Calculations on an O atom (bonded to 2 In and 1 Ga; 2.70 Å from the defect) at interstitial H (charge +1; as a hydroxyl; nearest metals In at 2.6 Å, In at 2.7 Å, In at 2.7 Å, Ga at 2.9 Å and In at 3.0 Å) in amorphous In-Ga-Zn-O (In:Ga:Zn = 10:1:1) with LAK on r2SCAN geometries (remark: such values missed their lab check; a learned potential made the glass) yield a ¹⁷O NMR quadrupolar coupling parameter C_Q of 6.09 MHz. Calculations on an O atom (bonded to 2 Ga and 1 Zn; 3.26 Å from the defect) at an O vacancy holding one H (charge -1; as H on metal; the missing O was bonded to 2 Ga and 2 Zn; nearest metals Ga at 1.1 Å, Ga at 1.7 Å, Zn at 2.5 Å, Ga at 3.2 Å and Zn at 3.4 Å) in gallium zinc oxide (amorphous, 2 Ga per 1 Zn) with r2SCAN (remark: such values missed their lab check; a learned potential made the glass; metals trap two of the electrons, and in HSE06 such forms are almost never as stable as charge +1; includes a lasting rearrangement of the glass) yield a ¹⁷O NMR quadrupolar coupling parameter C_Q of 6.11 MHz and an asymmetry parameter of the nuclear quadrupole interaction of 0.45. Calculations on an O atom (bonded to 1 Ga and 3 Zn; 3.64 Å from the defect) at an O vacancy (charge 0; the missing O was bonded to 2 In and 1 Ga; nearest metals Ga at 1.5 Å, In at 1.8 Å, In at 2.5 Å, Ga at 3.4 Å and Zn at 3.5 Å) in amorphous In-Ga-Zn-O (In:Ga:Zn = 3:1:2) with LAK on r2SCAN geometries (remark: such values missed their lab check; a learned potential made the glass) yield a ¹⁷O NMR quadrupolar coupling parameter C_Q of 0.92 MHz. Calculations on an O atom (bonded to 1 Ga and 2 Zn at 1.77 to 1.94 Å) in InGaZnO₄ in a low-density amorphous state at 5.53 g/cm³ (no defects, quench #4) with HSE06 on r2SCAN geometries (remark: such values missed their lab check; a learned potential made the glass; the sign means little, as η is near 1) yield a ¹⁷O NMR quadrupolar coupling parameter C_Q of 5.53 MHz. Calculations on an O atom (bonded to 1 In and 2 Zn; 2.82 Å from the defect) at an O vacancy holding one H (charge -1; as H on metal; the missing O was bonded to 1 In, 1 Ga and 2 Zn; nearest metals In at 1.7 Å, In at 2.1 Å, Zn at 2.2 Å, Ga at 2.7 Å and Zn at 3.2 Å) in amorphous In-Ga-Zn-O (In:Ga:Zn = 1:1:2) with r2SCAN (remark: such values missed their lab check; a learned potential made the glass; metals trap two of the electrons, and in HSE06 such forms are almost never as stable as charge +1; includes a lasting rearrangement of the glass) yield a ¹⁷O NMR quadrupolar coupling parameter C_Q of 4.12 MHz and an asymmetry parameter of the nuclear quadrupole interaction of 0.55. With LAK on r2SCAN geometries, we obtain for an O atom (bonded to 3 Ga; 3.98 Å from the defect) at an O vacancy holding one H (charge +1; as H on metal; the missing O was bonded to 3 Ga; nearest metals Ga at 1.7 Å, Ga at 2.0 Å, Ga at 2.0 Å, Ga at 2.9 Å and Ga at 3.1 Å) in a-Ga₂O₃ (remark: such values missed their lab check; a learned potential made the glass) a ¹⁷O NMR quadrupolar coupling parameter C_Q of 7.16 MHz. With r2SCAN with semicore states, we obtain for an O atom (bonded to 1 In, 1 Ga and 2 Zn at 1.83 to 2.56 Å) in amorphous In-Ga-Zn-O (In:Ga:Zn = 2:1:1) (no defects, quench #4) (remark: such values missed their lab check; a learned potential made the glass; the sign means little, as η is near 1) a ¹⁷O NMR quadrupolar coupling parameter C_Q of -3.04 MHz. With HSE06 on r2SCAN geometries, we obtain for an O atom (bonded to 3 In and 1 Zn at 2.08 to 2.29 Å) in amorphous In-Ga-Zn-O (In:Ga:Zn = 4:1:1) (no defects, quench #3) (remark: such values missed their lab check; a learned potential made the glass) a ¹⁷O NMR quadrupolar coupling parameter C_Q of 3.24 MHz. Calculations on an O atom (bonded to 2 In and 1 Ga; 3.89 Å from the defect) at interstitial H (charge -1; as a hydroxyl; nearest metals In at 2.4 Å, Ga at 2.5 Å, In at 2.5 Å, In at 2.7 Å and Ga at 3.0 Å) in indium gallium oxide (amorphous, 1 In per 1 Ga) with LAK on r2SCAN geometries (remark: such values missed their lab check; a learned potential made the glass; metals trap two of the electrons, and in HSE06 such forms are almost never as stable as charge +1; includes a lasting rearrangement of the glass) yield a ¹⁷O NMR quadrupolar coupling parameter C_Q of 3.98 MHz. Calculations on an O atom (bonded to 1 In, 1 Ga and 1 Zn at 1.80 to 2.11 Å) in amorphous In-Ga-Zn-O (In:Ga:Zn = 1:3:2) (no defects, quench #4) with r2SCAN (remark: such values missed their lab check; a learned potential made the glass) yield a ¹⁷O NMR quadrupolar coupling parameter C_Q of 5.10 MHz and an asymmetry parameter of the nuclear quadrupole interaction of 0.30. Calculations on an O atom (bonded to 3 Ga and 1 Zn; to 2 Ga and 1 Zn without the defect; 2.50 Å from the defect) at interstitial H (charge -1; as H on metal; nearest metals Ga at 1.7 Å, Ga at 2.0 Å, Ga at 2.5 Å, Zn at 2.9 Å and Ga at 3.1 Å) in gallium zinc oxide (amorphous, 5 Ga per 1 Zn) with LAK on r2SCAN geometries (remark: such values missed their lab check; a learned potential made the glass; usually not the lowest form at this charge) yield a ¹⁷O NMR quadrupolar coupling parameter C_Q of 3.46 MHz. With HSE06 on r2SCAN geometries, we obtain for an O atom (bonded to 3 In; 1.71 Å from the defect) at interstitial H (charge +1; as a hydroxyl; nearest metals In at 2.6 Å, In at 2.7 Å, In at 2.8 Å, In at 2.9 Å and In at 3.1 Å) in a-In₂O₃ (remark: such values missed their lab check; a learned potential made the glass) a ¹⁷O NMR quadrupolar coupling parameter C_Q of 3.18 MHz. With LAK on r2SCAN geometries, we obtain for an O atom (bonded to 1 Ga and 2 Zn; 3.27 Å from the defect) at an O vacancy holding one H (charge -1; as H on metal; the missing O was bonded to 4 Zn; nearest metals Zn at 1.9 Å, Zn at 2.1 Å, Zn at 2.1 Å, Zn at 2.8 Å and Zn at 3.0 Å) in amorphous In-Ga-Zn-O (In:Ga:Zn = 1:1:4) (remark: such values missed their lab check; a learned potential made the glass; it may ionize in a larger cell; metals trap two of the electrons, and in HSE06 such forms are almost never as stable as charge +1) a ¹⁷O NMR quadrupolar coupling parameter C_Q of -3.91 MHz. Calculations on an O atom (bonded to 2 In and 1 Zn; 3.22 Å from the defect) at an O vacancy (charge +2; the missing O was bonded to 2 In and 2 Zn; nearest metals Zn at 2.1 Å, In at 2.3 Å, In at 2.5 Å, Zn at 3.0 Å and Zn at 3.1 Å) in amorphous In-Zn oxide (In:Zn = 1:1) with LAK on r2SCAN geometries (remark: such values missed their lab check; a learned potential made the glass) yield a ¹⁷O NMR quadrupolar coupling parameter C_Q of 4.21 MHz. With HSE06 on r2SCAN geometries, we obtain for an O atom (bonded to 1 Ga and 2 Zn; to 1 In, 1 Ga and 2 Zn without the defect; 3.30 Å from the defect) at interstitial H (charge +1; as a hydroxyl; nearest metals Zn at 2.3 Å, Zn at 2.4 Å, In at 2.7 Å, In at 2.8 Å and Ga at 2.9 Å) in amorphous In-Ga-Zn-O (In:Ga:Zn = 4:2:3) (remark: such values missed their lab check; a learned potential made the glass; the structure isn't a minimum in HSE06; includes a lasting rearrangement of the glass) a ¹⁷O NMR quadrupolar coupling parameter C_Q of 4.55 MHz. With HSE06 on r2SCAN geometries, we obtain for an O atom (bonded to 2 In and 2 Zn; 3.66 Å from the defect) at interstitial H (charge -1; as H on metal; nearest metals In at 1.9 Å, Zn at 1.9 Å, Zn at 3.0 Å, In at 3.1 Å and In at 3.3 Å) in amorphous In-Ga-Zn-O (In:Ga:Zn = 5:1:6) (remark: such values missed their lab check; a learned potential made the glass; usually not the lowest form at this charge) a ¹⁷O NMR quadrupolar coupling parameter C_Q of 2.67 MHz. Calculations on an O atom (bonded to 2 In, 1 Ga and 1 Zn; 3.87 Å from the defect) at interstitial H (charge +1; as a hydroxyl; nearest metals Zn at 2.3 Å, In at 2.6 Å, In at 2.7 Å, In at 2.7 Å and Zn at 3.0 Å) in amorphous In-Ga-Zn-O (In:Ga:Zn = 5:1:3) with LAK on r2SCAN geometries (remark: such values missed their lab check; a learned potential made the glass) yield a ¹⁷O NMR quadrupolar coupling parameter C_Q of 1.09 MHz. Calculations on an O atom (bonded to 1 In, 1 Ga and 1 Zn; 3.74 Å from the defect) at interstitial H (charge -1; as H on metal; nearest metals Zn at 1.7 Å, Ga at 1.7 Å, Ga at 3.1 Å, Ga at 3.4 Å and Zn at 3.5 Å) in amorphous In-Ga-Zn oxide (In:Ga:Zn = 2:2:1) with HSE06 on r2SCAN geometries (remark: such values missed their lab check; a learned potential made the glass; usually not the lowest form at this charge) yield a ¹⁷O NMR quadrupolar coupling parameter C_Q of 6.23 MHz. Calculations on an O atom (bonded to 2 In and 1 Ga; 3.22 Å from the defect) at an O vacancy (charge 0; the missing O was bonded to 1 In, 2 Ga and 1 Zn; nearest metals Ga at 1.6 Å, In at 1.7 Å, Ga at 2.5 Å, Zn at 2.6 Å and In at 3.8 Å) in amorphous In-Ga-Zn-O (In:Ga:Zn = 1:2:1) with r2SCAN (remark: such values missed their lab check; a learned potential made the glass) yield a ¹⁷O NMR quadrupolar coupling parameter C_Q of 4.30 MHz and an asymmetry parameter of the nuclear quadrupole interaction of 0.57. With LAK on r2SCAN geometries, we obtain for an O atom (bonded to 2 In and 1 Ga; 2.82 Å from the defect) at an O vacancy (charge 0; the missing O was bonded to 1 In and 2 Ga; nearest metals Ga at 1.4 Å, Ga at 1.7 Å, In at 2.3 Å, Ga at 3.5 Å and Zn at 3.6 Å) in amorphous In-Ga-Zn-O (In:Ga:Zn = 2:3:1) (remark: such values missed their lab check; a learned potential made the glass) a ¹⁷O NMR quadrupolar coupling parameter C_Q of 4.39 MHz. Calculations on an O atom (bonded to 2 In and 1 Zn; 3.55 Å from the defect) at interstitial H (charge -1; as H on metal; nearest metals In at 1.9 Å, In at 2.1 Å, In at 2.9 Å, In at 3.2 Å and In at 3.7 Å) in amorphous In-Ga-Zn-O (In:Ga:Zn = 3:1:1) with HSE06 on r2SCAN geometries (remark: such values missed their lab check; a learned potential made the glass; usually not the lowest form at this charge; includes a lasting rearrangement of the glass) yield a ¹⁷O NMR quadrupolar coupling parameter C_Q of 5.44 MHz. Calculations on an O atom (bonded to 1 Ga and 2 Zn; 3.09 Å from the defect) at an O vacancy (charge 0; the missing O was bonded to 1 Ga and 2 Zn; nearest metals Zn at 1.4 Å, Ga at 1.5 Å, Zn at 2.2 Å, Ga at 3.2 Å and Ga at 3.5 Å) in gallium zinc oxide (amorphous, 1 Ga per 2 Zn) with LAK on r2SCAN geometries (remark: such values missed their lab check; a learned potential made the glass) yield a ¹⁷O NMR quadrupolar coupling parameter C_Q of -2.88 MHz. With r2SCAN, we obtain for an O atom (bonded to 1 Ga and 3 Zn; 2.73 Å from the defect) at an O vacancy holding one H (charge -1; as H on metal; the missing O was bonded to 1 In, 2 Ga and 1 Zn; nearest metals Ga at 1.7 Å, Ga at 1.7 Å, Zn at 1.9 Å, In at 2.6 Å and Ga at 3.2 Å) in amorphous In-Ga-Zn-O (In:Ga:Zn = 1:3:6) (remark: such values missed their lab check; a learned potential made the glass; metals trap two of the electrons, and in HSE06 such forms are almost never as stable as charge +1) a ¹⁷O NMR quadrupolar coupling parameter C_Q of -2.91 MHz and an asymmetry parameter of the nuclear quadrupole interaction of 0.79.